Simulation summary

Q: What does PBEsol on rescaled r²SCAN geometries give for the Si_Ru + N_i defect complex in Ru (elemental ruthenium) (P63/mmc, hexagonal) (96-site supercell, 1.70 Å apart, sharing no host neighbours, N beside 4 Ru) (remark: not checked against measurements; the interaction reaches far, so further shells and periodic images may matter)?
A: The binding energy of the complex (positive if association is favoured) is 0.299 eV.

Task: estimate the r2SCAN meta-GGA result for the Ru-C pair (Ru on Mo's site and interstitial C) in Mo (Im-3m) (108-site supercell) (remark: not checked against measurements).
Answer: binding energy Eb in the most energetically favorable arrangement identified (positive values indicate attraction) 0.482 eV

Task: estimate the PBEsol on rescaled r²SCAN geometries result for the Co_Cu + N_i defect complex in Cu (copper) (Fm-3m, cubic) (108-site supercell) (remark: not checked against measurements; the functionals find different magnetic states).
Answer: binding energy Eb in the most energetically favorable arrangement identified (positive values indicate attraction) 0.773 eV